Computed values

bare Pt(111), one impact of a neutral 14.3 eV Xe atom, incident at 45° from the normal, on a line that passes 0.94 Å from Pt at the top and 1.90 Å from Pt at the top, slab at 0 K; r2SCAN molecular dynamics (remark: one trajectory, not a mean); greatest depth of the Xe (below the host's highest atom, negative above it) -1.58 Å; closest approach of the projectile to any Pt atom 2.06 Å; greatest recoil energy of any of the slab's Pt atoms 3.36 eV